{"compound": "ordered Zr0.5Ti0.5Si2 (010)", "space_group": "Amm2", "system": "5.4 Å slab", "method": "DFT-PBEsol", "work function [eV]": 4.44}
{"compound": "Zr3Ga2 intermetallic", "space_group": "P4/mbm", "system": "(100) surface, 7.3 Å slab", "method": "DFT-PBEsol", "work function [eV]": 3.78}
{"compound": "SnBi intermetallic", "system": "slab model of the (001) surface, thickness ~10 Å, Zn replacing the outermost Sn atoms", "method": "DFT-r2SCAN", "work function [eV]": 4.03}
{"compound": "orthorhombic CoTe2 (001)", "system": "3.9 Å slab", "method": "DFT-PBE", "work function [eV]": 4.63}
{"compound": "NbP", "space_group": "I41md", "system": "(100) surface, 6.7 Å film", "method": "rev-vdW-DF2", "work function [eV]": 4.87}
{"compound": "TiSnS4 (titanium tin sulfide)", "system": "2D form, in-plane strain ε_xx = ε_yy = -3%", "method": "DFT-PBE", "work function [eV]": 6.16}
{"compound": "HfMoAs4 (hafnium molybdenum arsenide)", "space_group": "Cm", "system": "(010) surface, 8.4 Å slab", "method": "DFT-r2SCAN", "work function [eV]": 4.52}
{"compound": "CsCl-type RuSi", "space_group": "Pm-3m", "system": "(110) surface, 8.2 Å film", "method": "DFT (LDA)", "work function [eV]": 5.20}